Computed values

| Crystal | Space group | experiment | Method | Remark | Formation enthalpy [eV atom⁻¹] |
|---|---|---|---|---|---|
| Bi<sub>2</sub>MgS<sub>6</sub> | #12 | - | r2SCAN | - | -0.5 |
| Zn<sub>2</sub>CdCu<sub>3</sub>Te<sub>6</sub> | #156 | - | r2SCAN+D4 | - | -0.2 |
| HfTeH2 | R3m | - | PET-OMAD-S (machine-learned potential) | - | -0.6 |
| InZr<sub>4</sub>B<sub>2</sub>S | #187 | - | r2SCAN | - | -1.0 |
| RbNaTl2Si2 | P4mm | - | HSE06 | doubtful: it includes the strain energy of another functional's geometry | 0.2 |
| K<sub>5</sub>ClI<sub>4</sub> | #71 | - | HSE06 | - | -1.8 |
| Cu2BrI | P42cm | - | HSE06+D3(BJ) | - | -0.4 |
| Cu<sub>2</sub>GeS<sub>3</sub> | #157 | Cu2GeS3 (Cc): formation enthalpy -213.7 kJ/mol, or -0.3691 eV/atom (298 K, EMF) | vdW-DF | doubtful: it includes the strain energy of another functional's geometry | -0.2 |